[RPBE] RhCo [P-6m2], (11-20) surface, 6.6 Å film: net spin moment = 1.40 μB per atom